{"formula": "O9SnV3", "sg": "Cc", "xc": "r2SCAN+U", "electron density-of-states effective mass [m0]": 1.1, "effective density of states for electrons at room temperature [cm^-3]": 2.7e+19, "energy of the next same-spin conduction band above the lowest conduction band [eV]": 0.22, "separation between the spin-up and spin-down conduction band minima [eV]": 0.30, "hole effective mass mp* [m0]": 4.5, "hole density-of-states effective mass [m0]": 4.7}
{"formula": "ClO4PbTc", "sg": "Pmn2_1", "xc": "r²SCAN", "electron density-of-states effective mass [m0]": 9.4, "effective density of states for electrons at room temperature [cm^-3]": 7.3e+20, "energy separation to the next conduction band [eV]": 0.00, "hole effective mass mp* [m0]": 3.2, "hole density-of-states effective mass [m0]": 4.2, "hole effective density of states (Nv) at room temperature [cm^-3]": 2.1e+20}
{"formula": "F6PdRh", "sg": "R-3", "xc": "r²SCAN", "electron density-of-states effective mass [m0]": 14, "effective density of states for electrons at room temperature [cm^-3]": 1.4e+21, "energy of the next same-spin conduction band above the lowest conduction band [eV]": 0.52, "hole effective mass mp* [m0]": 4.0, "hole density-of-states effective mass [m0]": 4.5, "hole effective density of states (Nv) at room temperature [cm^-3]": 2.4e+20}
{"formula": "C6FeMn2N6", "sg": "P-31m", "xc": "r²SCAN", "electron density-of-states effective mass [m0]": 7.2, "effective density of states for electrons at room temperature [cm^-3]": 4.8e+20, "energy of the next same-spin conduction band above the lowest conduction band [eV]": 0.00, "hole effective mass mp* [m0]": 3.1, "hole density-of-states effective mass [m0]": 8.1, "hole effective density of states (Nv) at room temperature [cm^-3]": 5.8e+20}
{"formula": "As2CsKP", "sg": "Fmmm", "xc": "r2SCAN+rVV10", "electron density-of-states effective mass [m0]": 0.97, "effective density of states for electrons at room temperature [cm^-3]": 2.4e+19, "energy separation to the next conduction band [eV]": 0.18, "hole effective mass mp* [m0]": 0.57, "hole density-of-states effective mass [m0]": 0.57, "hole effective density of states (Nv) at room temperature [cm^-3]": 1.1e+19}
{"formula": "Br3FrV", "sg": "P6_3/mmc", "xc": "r2SCAN+U+rVV10", "electron density-of-states effective mass [m0]": 4.5, "effective density of states for electrons at room temperature [cm^-3]": 2.4e+20, "energy of the next same-spin conduction band above the lowest conduction band [eV]": 0.00, "hole effective mass mp* [m0]": 9.0, "hole density-of-states effective mass [m0]": 14, "hole effective density of states (Nv) at room temperature [cm^-3]": 1.3e+21}
{"formula": "Rb2PuBr6", "sg": "Fm-3m", "xc": "r2SCAN+rVV10", "electron density-of-states effective mass [m0]": 8.2, "effective density of states for electrons at room temperature [cm^-3]": 5.8e+20, "energy of the next same-spin conduction band above the lowest conduction band [eV]": 0.01, "hole density-of-states effective mass [m0]": 23, "hole effective density of states (Nv) at room temperature [cm^-3]": 2.8e+21, "splitting between the top valence band and the next same-spin band [eV]": 0.07}
{"formula": "MgMnO6Ti2", "sg": "R3", "xc": "r2SCAN+U", "electron density-of-states effective mass [m0]": 20, "effective density of states for electrons at room temperature [cm^-3]": 2.2e+21, "energy of the next same-spin conduction band above the lowest conduction band [eV]": 0.01, "hole effective mass mp* [m0]": 6.3, "hole density-of-states effective mass [m0]": 6.9, "hole effective density of states (Nv) at room temperature [cm^-3]": 4.5e+20}
{"formula": "AgI6U", "sg": "P-31m", "xc": "r2SCAN+rVV10", "electron density-of-states effective mass [m0]": 4.0, "effective density of states for electrons at room temperature [cm^-3]": 2e+20, "energy of the next same-spin conduction band above the lowest conduction band [eV]": 0.01, "hole effective mass mp* [m0]": 2.0, "hole density-of-states effective mass [m0]": 3.7, "hole effective density of states (Nv) at room temperature [cm^-3]": 1.8e+20}
{"formula": "Br4NpO2Rb2", "sg": "C2/m", "xc": "r2SCAN+rVV10", "electron density-of-states effective mass [m0]": 22, "effective density of states for electrons at room temperature [cm^-3]": 2.6e+21, "energy of the next same-spin conduction band above the lowest conduction band [eV]": 0.00, "hole density-of-states effective mass [m0]": 27, "hole effective density of states (Nv) at room temperature [cm^-3]": 3.5e+21, "splitting between the top valence band and the next same-spin band [eV]": 0.35}
{"formula": "Cr4F12W", "sg": "I4/mmm", "xc": "r2SCAN+U", "electron density-of-states effective mass [m0]": 0.93, "effective density of states for electrons at room temperature [cm^-3]": 2.2e+19, "energy of the next same-spin conduction band above the lowest conduction band [eV]": 0.66, "separation between the spin-up and spin-down conduction band minima [eV]": 0.78, "hole effective mass mp* [m0]": 2.1, "hole density-of-states effective mass [m0]": 2.8}
{"formula": "Cs3Ce2ScS6", "sg": "C2/m", "xc": "r2SCAN+rVV10", "electron density-of-states effective mass [m0]": 0.85, "effective density of states for electrons at room temperature [cm^-3]": 2e+19, "energy of the next same-spin conduction band above the lowest conduction band [eV]": 0.31, "separation between the spin-up and spin-down conduction band minima [eV]": 0.08, "hole density-of-states effective mass [m0]": 13, "hole effective density of states (Nv) at room temperature [cm^-3]": 1.2e+21}
{"formula": "MnNa2O7P2", "sg": "P-1", "xc": "r2SCAN+U", "electron density-of-states effective mass [m0]": 0.49, "effective density of states for electrons at room temperature [cm^-3]": 8.7e+18, "energy of the next same-spin conduction band above the lowest conduction band [eV]": 0.89, "hole density-of-states effective mass [m0]": 16, "hole effective density of states (Nv) at room temperature [cm^-3]": 1.6e+21, "splitting between the top valence band and the next same-spin band [eV]": 0.22}
{"formula": "CoF6Sn", "sg": "R-3", "xc": "r2SCAN+U", "electron density-of-states effective mass [m0]": 0.61, "effective density of states for electrons at room temperature [cm^-3]": 1.2e+19, "energy of the next same-spin conduction band above the lowest conduction band [eV]": 0.70, "hole density-of-states effective mass [m0]": 34, "hole effective density of states (Nv) at room temperature [cm^-3]": 5e+21, "splitting between the top valence band and the next same-spin band [eV]": 0.00}
{"formula": "Ga2NiO6V", "sg": "C2/c", "xc": "r2SCAN+U", "electron density-of-states effective mass [m0]": 8.2, "effective density of states for electrons at room temperature [cm^-3]": 5.9e+20, "energy of the next same-spin conduction band above the lowest conduction band [eV]": 0.05, "hole density-of-states effective mass [m0]": 18, "hole effective density of states (Nv) at room temperature [cm^-3]": 1.9e+21, "splitting between the top valence band and the next same-spin band [eV]": 0.11}
{"formula": "FO2V", "sg": "P3_1", "xc": "r²SCAN", "electron density-of-states effective mass [m0]": 16, "effective density of states for electrons at room temperature [cm^-3]": 1.6e+21, "energy separation to the next conduction band [eV]": 0.00, "hole effective mass mp* [m0]": 5.5, "hole density-of-states effective mass [m0]": 16, "hole effective density of states (Nv) at room temperature [cm^-3]": 1.6e+21}
{"formula": "FrLi3Te2", "sg": "C2/m", "xc": "r2SCAN+rVV10", "electron density-of-states effective mass [m0]": 0.51, "effective density of states for electrons at room temperature [cm^-3]": 9.1e+18, "energy separation to the next conduction band [eV]": 0.51, "hole effective mass mp* [m0]": 1.1, "hole density-of-states effective mass [m0]": 1.7, "hole effective density of states (Nv) at room temperature [cm^-3]": 5.5e+19}
{"formula": "La3Tc2O10", "sg": "C2/m", "xc": "r²SCAN", "electron density-of-states effective mass [m0]": 6.0, "effective density of states for electrons at room temperature [cm^-3]": 3.7e+20, "energy of the next same-spin conduction band above the lowest conduction band [eV]": 0.03, "hole effective mass mp* [m0]": 10, "hole density-of-states effective mass [m0]": 9.9, "hole effective density of states (Nv) at room temperature [cm^-3]": 7.9e+20}
{"formula": "IIn2O8Tl", "sg": "Cmmm", "xc": "r²SCAN", "electron density-of-states effective mass [m0]": 0.19, "effective density of states for electrons at room temperature [cm^-3]": 2.1e+18, "energy separation to the next conduction band [eV]": 3.42, "hole effective mass mp* [m0]": 1.5, "hole density-of-states effective mass [m0]": 4.3, "hole effective density of states (Nv) at room temperature [cm^-3]": 2.2e+20}
{"formula": "Cl3LiMn", "sg": "R-3", "xc": "r2SCAN+U", "electron density-of-states effective mass [m0]": 9.7, "effective density of states for electrons at room temperature [cm^-3]": 7.5e+20, "energy of the next same-spin conduction band above the lowest conduction band [eV]": 0.00, "hole effective mass mp* [m0]": 5.3, "hole density-of-states effective mass [m0]": 9.6, "hole effective density of states (Nv) at room temperature [cm^-3]": 7.5e+20}
{"formula": "Cs2GeCl4", "sg": "I4/mmm", "xc": "r2SCAN+rVV10", "electron density-of-states effective mass [m0]": 0.99, "effective density of states for electrons at room temperature [cm^-3]": 2.5e+19, "energy separation to the next conduction band [eV]": 0.00, "hole effective mass mp* [m0]": 0.22, "hole density-of-states effective mass [m0]": 0.77, "hole effective density of states (Nv) at room temperature [cm^-3]": 1.7e+19}
{"formula": "CaO8P2Si", "sg": "C2/m", "xc": "r²SCAN", "electron density-of-states effective mass [m0]": 0.54, "effective density of states for electrons at room temperature [cm^-3]": 9.9e+18, "energy separation to the next conduction band [eV]": 0.90, "hole effective mass mp* [m0]": 1.8, "hole density-of-states effective mass [m0]": 3.3, "hole effective density of states (Nv) at room temperature [cm^-3]": 1.5e+20}
{"formula": "Ba2Ga2MgP4", "sg": "C2/m", "xc": "r²SCAN", "electron density-of-states effective mass [m0]": 0.90, "effective density of states for electrons at room temperature [cm^-3]": 2.2e+19, "energy separation to the next conduction band [eV]": 0.38, "hole effective mass mp* [m0]": 0.70, "hole density-of-states effective mass [m0]": 2.6, "hole effective density of states (Nv) at room temperature [cm^-3]": 1.1e+20}
{"formula": "AcNb2O8Rb3", "sg": "P-3m1", "xc": "r²SCAN", "electron density-of-states effective mass [m0]": 0.53, "effective density of states for electrons at room temperature [cm^-3]": 9.7e+18, "energy separation to the next conduction band [eV]": 0.19, "hole effective mass mp* [m0]": 7.5, "hole density-of-states effective mass [m0]": 13, "hole effective density of states (Nv) at room temperature [cm^-3]": 1.1e+21}